With GW (G0W0@r²SCAN), we obtain for pyrite-type GeN2 [Pa-3] an onset of strong absorption (10 per μm) of 4.989 eV, a reflectance at 589 nm of 17.80 %, a refractive index at 589 nm of 2.460, an extinction coefficient at 589 nm of 0.000, a refractive index at 193 nm of 3.114 and an extinction coefficient at 193 nm of 0.467.
Calculations on CeNiPb [P63/mmc] with TASK (remark: doubtful: so small a gap may close between the k-points) yield an onset of strong absorption (10 per μm) of 0.277 eV, a reflectance at 589 nm of 48.78 %, a refractive index at 589 nm of 2.960, an extinction coefficient at 589 nm of 2.727, a refractive index at 193 nm of 1.684 and an extinction coefficient at 193 nm of 2.566.
Calculations on CdHfF6 [P4/mmm] (P4/mmm order with 33% unlike pairs) with r²SCANh yield an onset of strong absorption (10 per μm) of 7.206 eV, a reflectance at 589 nm of 2.725 %, a refractive index at 589 nm of 1.395, an extinction coefficient at 589 nm of 0.000, a refractive index at 193 nm of 1.608 and an extinction coefficient at 193 nm of 0.047.
Calculations on orthorhombic LaSO [Cmce] with r2SCAN meta-GGA yield an onset of strong absorption (10 per μm) of 3.717 eV, a reflectance at 589 nm of 18.05 %, a refractive index at 589 nm of 2.478, an extinction coefficient at 589 nm of 0.000, a refractive index at 193 nm of 2.278 and an extinction coefficient at 193 nm of 1.223.
With r2SCAN meta-GGA, we obtain for tetragonal Mg7MnO8 [P4/mmm] (+1% [110] uniaxial strain, lateral dimensions fixed) an onset of strong absorption (10 per μm) of 5.595 eV, a reflectance at 589 nm of 7.911 %, a refractive index at 589 nm of 1.783, an extinction coefficient at 589 nm of 0.000, a refractive index at 193 nm of 2.064 and an extinction coefficient at 193 nm of 0.306.
With GGA-PBEsol, we obtain for CuNbO3 [P21/c] (+1.6% biaxial strain in the (100) plane, other dimensions held) an onset of strong absorption (10 per μm) of 1.495 eV, a reflectance at 589 nm of 35.62 %, a refractive index at 589 nm of 3.172, an extinction coefficient at 589 nm of 1.517, a refractive index at 193 nm of 1.825 and an extinction coefficient at 193 nm of 1.436.
With HSE06 hybrid DFT, we obtain for Al4As3Sb [I212121] an onset of strong absorption (10 per μm) of 3.142 eV, a reflectance at 589 nm of 27.40 %, a refractive index at 589 nm of 3.197, an extinction coefficient at 589 nm of 0.012, a refractive index at 193 nm of 1.568 and an extinction coefficient at 193 nm of 2.815.
With PBE0, we obtain for orthorhombic K2SBr3Cl3 [Fmm2] an onset of strong absorption (10 per μm) of 3.362 eV, a reflectance at 589 nm of 15.94 %, a refractive index at 589 nm of 2.329, an extinction coefficient at 589 nm of 0.000, a refractive index at 193 nm of 1.087 and an extinction coefficient at 193 nm of 1.184.
Calculations on monoclinic ordered In2SSe1.5Te0.5 [Pm] with r²SCAN+rVV10 yield an onset of strong absorption (10 per μm) of 2.198 eV, a reflectance at 589 nm of 30.22 %, a refractive index at 589 nm of 3.387, an extinction coefficient at 589 nm of 0.411, a refractive index at 193 nm of 1.977 and an extinction coefficient at 193 nm of 1.931.
Calculations on ZnGa2SnO6 [R3] with GGA-PBEsol yield an onset of strong absorption (10 per μm) of 3.535 eV, a reflectance at 589 nm of 15.62 %, a refractive index at 589 nm of 2.306, an extinction coefficient at 589 nm of 0.027, a refractive index at 193 nm of 2.368 and an extinction coefficient at 193 nm of 0.753.
With HSE06 hybrid DFT, we obtain for cubic Rb3CoH6 [Fm-3m] (under biaxial strain of +1.2% in the (111) plane) an onset of strong absorption (10 per μm) of 5.230 eV, a reflectance at 589 nm of 8.201 %, a refractive index at 589 nm of 1.803, an extinction coefficient at 589 nm of 0.000, a refractive index at 193 nm of 1.929 and an extinction coefficient at 193 nm of 1.171.
With SG4, we obtain for orthorhombic Bi2TeO6 [Cmce] (at a pressure of 9 GPa) an onset of strong absorption (10 per μm) of 2.793 eV, a reflectance at 589 nm of 21.39 %, a refractive index at 589 nm of 2.720, an extinction coefficient at 589 nm of 0.045, a refractive index at 193 nm of 2.582 and an extinction coefficient at 193 nm of 1.499.
Calculations on orthorhombic Zn5CdGeO8 [Immm] (constrained to the Zn5CdSnO8 lattice) with GGA-PBEsol yield an onset of strong absorption (10 per μm) of 2.914 eV, a reflectance at 589 nm of 18.60 %, a refractive index at 589 nm of 2.509, an extinction coefficient at 589 nm of 0.131, a refractive index at 193 nm of 2.325 and an extinction coefficient at 193 nm of 0.791.
With GGA-PBEsol, we obtain for Ge2PN3 [P21] an onset of strong absorption (10 per μm) of 1.669 eV, a reflectance at 589 nm of 37.06 %, a refractive index at 589 nm of 3.889, an extinction coefficient at 589 nm of 0.901, a refractive index at 193 nm of 2.081 and an extinction coefficient at 193 nm of 1.921.
With HSE03, we obtain for InScB2N4 [P3m1] (on the lattice of InAlB2N4) an onset of strong absorption (10 per μm) of 3.917 eV, a reflectance at 589 nm of 19.30 %, a refractive index at 589 nm of 2.567, an extinction coefficient at 589 nm of 0.000, a refractive index at 193 nm of 2.550 and an extinction coefficient at 193 nm of 0.998.
With r2SCAN meta-GGA, we obtain for rhombohedral Hf3S2SeTe3 [R3] (remark: doubtful) an onset of strong absorption (10 per μm) of 1.314 eV.
Calculations on thortveitite-type Sc2Si2O7 (at a pressure of 10 GPa) with r2SCAN meta-GGA yield an onset of strong absorption (10 per μm) of 5.941 eV, a reflectance at 589 nm of 8.795 %, a refractive index at 589 nm of 1.843, an extinction coefficient at 589 nm of 0.000, a refractive index at 193 nm of 2.379 and an extinction coefficient at 193 nm of 0.382. Experimentally, Sc2Si2O7 (thortveitite, C2/m) at ambient pressure has a refractive index of 1.756 (single crystal, at 589 nm, least principal value).
With HSE06 hybrid DFT, we obtain for tetragonal Ba2CdSe2F2 [P-4m2] (+3.6% [100]/[001] shear strain) an onset of strong absorption (10 per μm) of 3.883 eV, a reflectance at 589 nm of 13.90 %, a refractive index at 589 nm of 2.189, an extinction coefficient at 589 nm of 0.000, a refractive index at 193 nm of 2.220 and an extinction coefficient at 193 nm of 1.511.
With AK13, we obtain for beta-PbO (+2% [010] uniaxial strain, lateral dimensions fixed) an onset of strong absorption (10 per μm) of 3.561 eV, a reflectance at 589 nm of 17.45 %, a refractive index at 589 nm of 2.435, an extinction coefficient at 589 nm of 0.000, a refractive index at 193 nm of 2.057 and an extinction coefficient at 193 nm of 1.450. In the lab, unstrained PbO (massicot, Pbcm) shows a refractive index of 2.51 (at 589 nm).
With HSE06 hybrid DFT, we obtain for cubic Cs2AgRhCl6 [Fm-3m] an onset of strong absorption (10 per μm) of 3.506 eV, a reflectance at 589 nm of 14.22 %, a refractive index at 589 nm of 2.211, an extinction coefficient at 589 nm of 0.000, a refractive index at 193 nm of 1.652 and an extinction coefficient at 193 nm of 0.479.
Calculations on rhombohedral Hg2BiSbO6 [R-3] with HSE06 hybrid DFT yield an onset of strong absorption (10 per μm) of 3.069 eV, a reflectance at 589 nm of 18.02 %, a refractive index at 589 nm of 2.475, an extinction coefficient at 589 nm of 0.000, a refractive index at 193 nm of 2.052 and an extinction coefficient at 193 nm of 1.055.
Calculations on cubic KAsN2 [Fd-3m] with GGA-PBEsol yield an onset of strong absorption (10 per μm) of 2.656 eV, a reflectance at 589 nm of 18.43 %, a refractive index at 589 nm of 2.488, an extinction coefficient at 589 nm of 0.189, a refractive index at 193 nm of 2.181 and an extinction coefficient at 193 nm of 0.850.
Calculations on orthorhombic Sc2VAsO8 [Amm2] (under biaxial strain of +0.75% in the (001) plane) with r2SCAN meta-GGA yield an onset of strong absorption (10 per μm) of 4.080 eV, a reflectance at 589 nm of 12.61 %, a refractive index at 589 nm of 2.101, an extinction coefficient at 589 nm of 0.000, a refractive index at 193 nm of 2.147 and an extinction coefficient at 193 nm of 1.044.
With rev-vdW-DF2, we obtain for HfGeO4 [Cmmm] (-3.6% biaxial strain in the (100) plane) an onset of strong absorption (10 per μm) of 4.863 eV, a reflectance at 589 nm of 14.71 %, a refractive index at 589 nm of 2.244, an extinction coefficient at 589 nm of 0.003, a refractive index at 193 nm of 2.772 and an extinction coefficient at 193 nm of 0.868.